Within GGA-PBEsol, orthorhombic nickel monogermanide (biaxially strained by +2% in the (001) plane) (remark: doubtful) is found to have a total energy per atom referenced to zero strain of 7.644 meV atom⁻¹.

cubic Sc4C3 in I-43d, no. 220 (biaxially strained by -0.8% in the (110) plane) was studied in GGA-PBEsol, where its total energy per atom referenced to zero strain equals 1.351 meV atom⁻¹ and its mean in-plane stress (negative in compression) equals -2.049 GPa.